First-principles data

cubic Y2O3 (space group Ia-3, #206), Hf_Y-H_i associate, charge 0, C1 symmetry, local vibrational mode: the 2nd highest of 3 by DFT (r2SCAN) => isotope shift of the harmonic wavenumber (D in place of the defect's H) -311.1 cm-1, harmonic H/D wavenumber ratio (D in place of the defect's H) 1.390
3C-SiC, Au_Si center, net spin 2 μB at charge -1 and 1 μB at charge -2 by DFT (r2SCAN) (remark: the spin is unsure; one charge would lose its carrier to a band; such energies were too low in their lab check) => vertical photoionization energy (electron release from charge -2) 0.12 eV, vertical emission energy if radiative (hole capture at charge -2) 1.61 eV